DFT results

DD-RSH-CAM run on carbon dioxide in Pnma, no. 62, under 1.5 GPa finished: theoretical min. direct gap = 12.23 eV
PBEsol run on ZnPb2HgSeTe3 in Pmm2, no. 25 finished: enthalpy of formation = -0.16 eV/atom
HSE06 run on NiRbO6I in P312, no. 149, in the KNiO6I lattice finished: theoretical bandgap energy = 3.25 eV
HSE06 run on ordered Hf0.5Ti0.5Rh3 in P4/mmm, no. 123 finished: DOS near E_F (about ±0.2 eV) = 0.617 states/eV per atom
r2SCAN run on SnAgGe2Te4 in P2/m, no. 10, +0.75% strain applied along the [010] axis finished: longest Te bond length in the first coordination shell = 3.077 Å
rMS-RPBEl run on Sc3AlGaN5 in Imm2 finished: electron effective mass m* = 0.37 mₑ
PET-MAD-S 1.6 (machine-learned potential) run on La2BiTe in Cmme finished: enthalpy of formation = -1.62 eV/atom
OFR2 run on CuTa in Cmcm, no. 63 finished: enthalpy of formation = 0.11 eV/atom
r2SCAN run on Ba4Ni in Fdd2, +2% biaxial strain in the (001) plane finished: a-axis lattice constant = 15.18 Å, b = 15.55 Å, c-axis length = 9.002 Å, ρ_calc = 3.800 g/cm^3, longest Ni bond length in the first coordination shell = 3.219 Å, perpendicular strain ε_⊥ along the (001) normal = -1.388 %
rSCAN run on pyrite-type magnesium ditelluride finished: hole effective mass (harmonic mean over directions) = 0.555 mₑ
PBEsol run on hexagonal La2O3 in P-3m1, +2% uniaxial strain along [11-20], other dimensions held finished: ε(0) = 29.3 [lab value: unstrained La2O3 (hexagonal, P-3m1): static permittivity = 30]
HSE06 run on BiNa2Rb in Fm-3m, no. 225 finished: theoretical bandgap energy = 0.56 eV
LDA run on C9H8INO2S in P-1, no. 2 finished: theoretical bandgap energy = 2.64 eV
LDA run on Sn3Cl2Br4 in P-3m1, no. 164 finished: enthalpy of formation = -1.12 eV/atom
PBEsol+D3(BJ) run on In3NaAs2Se2 in P-4m2, no. 115, in the CuIn3As2Se2 lattice finished: theoretical min. direct gap = 0.542 eV
HSE06 run on AuScSr2O6 in Fm-3m, no. 225, under 9 GPa finished: volume per atom = 12.3 A^3/atom
LDA run on TaSiC2 in Pmm2, no. 25 (remark: doubtful: it includes the strain energy of another functional's geometry) finished: enthalpy of formation = 0.44 eV/atom
r²SCAN+rVV10 run on NiCuRb2Cl6 in P-3m1, no. 164 finished: magnetization M = 0.30 Bohr magnetons per atom
PET-OMat-S (machine-learned potential) run on Au2Pd in Cmcm, no. 63 finished: volume per atom = 17.0 A^3/atom
PBEsol run on NpNi2Ge2 in P4/mmm, +1.5% uniaxial strain along [001] finished: DOS near E_F (about ±0.4 eV) = 1.777 states/eV per atom, maximum atom-resolved spin moment = 3.577 μB
PBEsol run on Pd4AuSc in F-43m, no. 216 finished: aggregate compressional wave velocity V_P = 4.772 km/s, transverse wave speed c_T in a polycrystalline solid = 2.443 km/s, Debye temperature (elastic) = 322.0 K
AM05 run on HgSrBaGe in P-43m, no. 215 (remark: doubtful: it includes the strain energy of another functional's geometry) finished: relative energy vs. F-43m ordering = 117.3 meV per atom
PET-OMat-S (machine-learned potential) run on SrBa2Sb2 in P-3m1, no. 164 finished: lowest optical phonon frequency at Γ (imaginary shown as negative) = 55.47 cm^-1
PBEsol run on HfZrTi2Cr2Ru2 in P-4m2 finished: transverse wave speed c_T in a polycrystalline solid = 2.840 km/s, Debye temperature (elastic) = 381.4 K